Zn2Sn3O8 (C2/m); DFT (r2SCAN); dNN(Zn–O): 1.97 Å; dNN(Sn–O): 2.04 Å
MnCu6La4S10 (P-1), at 300 K; DFT (r2SCAN); percentage ratio of third-order to harmonic forces under classical thermal sampling: 22; four-phonon percentage of the total scattering rate of heat-carrying phonons: 18; percentage of κ_lat carried by phonon coherences: 36
Ti4BN2 (Cmcm); DFT (r2SCAN); ρ (I ∥ a) at 300 K: 29 μΩ-cm; b-axis resistivity at 300 K: 44 μΩ-cm; ρ (I ∥ c) at 300 K: 52 μΩ-cm
BaSi2B2O8 (Pnma), hole carriers; r2SCAN + spin-orbit coupling (remark: The holes are so heavy that they may hop rather than move in bands, which the calculation assumes); Seebeck coefficient S at T = 900 K and doping concentration 1e+18 cm⁻³: 821 μV K⁻¹; Seebeck coefficient S at T = 900 K and doping concentration 1e+19 cm⁻³: 622 μV K⁻¹; Seebeck coefficient S at T = 900 K and doping concentration 1e+20 cm⁻³: 424 μV K⁻¹; Seebeck coefficient S at T = 900 K and doping concentration 1e+21 cm⁻³: 223 μV K⁻¹
Bi2PtRuZr2 (I-42d); DFT (r2SCAN) (remark: signs depend on the cell's orientation); piezoelectric polarisation per unit strain, e14: 0.59 C/m2; piezoelectric polarisation per unit strain, e36: 0.82 C/m2
Ni2TbGe2 (I4/mmm); DFT (r2SCAN) (remark: without LO-TO splitting); highest optical phonon frequency at Γ: 260 cm^-1
SnMgF6 (R-3); DFT (r2SCAN); E_f: -3.17 eV/atom
SnMgAg2Se4 (I-42m), hole carriers; HSE06 + spin-orbit coupling; Seebeck coefficient S at T = 300 K and doping concentration 1e+18 cm⁻³: 471 μV K⁻¹; Seebeck coefficient S at T = 300 K and doping concentration 1e+19 cm⁻³: 287 μV K⁻¹; Seebeck coefficient S at T = 300 K and doping concentration 1e+20 cm⁻³: 148 μV K⁻¹; Seebeck coefficient S at T = 300 K and doping concentration 1e+21 cm⁻³: 61 μV K⁻¹
2H-InAgO2 (P63/mmc); hybrid DFT (HSE06); high-frequency dielectric constant: 4.60; index of refraction (n): 2.14; birefringence: 0.060; below-gap reflectance: 0.133; electronic polarisability: 7.68 Å³ per formula unit
CuBa (P63/mmc); DFT (r2SCAN); intraband plasma frequency Ωp: 2.7 eV; square root of the mean-square Fermi velocity: 0.48 ×10⁶ m/s; N(EF) for both spins: 0.43 per eV per atom; λep: 0.18; transport EPC parameter: 0.19; energy below which phonons contribute 50% of the transport coupling constant λtr: 8.7 meV
CuAu-I AlGaAs2; DFT (r2SCAN); Ga phonon band center: 174 cm^-1; Al phonon band center: 306 cm^-1; As phonon band center: 182 cm^-1
IrPdAg2F8 (P-1); DFT (r2SCAN); vibrational free energy F_vib at T = 50 K: 45 meV atom⁻¹; vibrational free energy F_vib at T = 100 K: 40 meV atom⁻¹; vibrational free energy F_vib at T = 200 K: 22 meV atom⁻¹; vibrational free energy F_vib at T = 298 K: -6 meV atom⁻¹; vibrational free energy F_vib at T = 600 K: -131 meV atom⁻¹; vibrational free energy F_vib at T = 1000 K: -353 meV atom⁻¹
MgP2O6 (C2/c), hole carriers; r2SCAN + spin-orbit coupling; Seebeck coefficient S at T = 600 K and doping concentration 1e+18 cm⁻³: 760 μV K⁻¹; Seebeck coefficient S at T = 600 K and doping concentration 1e+19 cm⁻³: 562 μV K⁻¹; Seebeck coefficient S at T = 600 K and doping concentration 1e+20 cm⁻³: 363 μV K⁻¹; Seebeck coefficient S at T = 600 K and doping concentration 1e+21 cm⁻³: 160 μV K⁻¹
LuNaS2 (R-3m); DFT (r2SCAN); E_f: -2.11 eV/atom
Ca2Si5N8 (Cc), hole carriers; r2SCAN + spin-orbit coupling; Seebeck coefficient S at T = 900 K and doping concentration 1e+18 cm⁻³: 781 μV K⁻¹; Seebeck coefficient S at T = 900 K and doping concentration 1e+19 cm⁻³: 582 μV K⁻¹; Seebeck coefficient S at T = 900 K and doping concentration 1e+20 cm⁻³: 384 μV K⁻¹; Seebeck coefficient S at T = 900 K and doping concentration 1e+21 cm⁻³: 184 μV K⁻¹
HgRb2O2 (I4/mmm), mobile electrons; r2SCAN + spin-orbit coupling; maximum PF/τ at 300 K: 18 ×10¹⁰ W/(m K² s); maximum PF/τ at 600 K: 43 ×10¹⁰ W/(m K² s); maximum PF/τ at 900 K: 63 ×10¹⁰ W/(m K² s)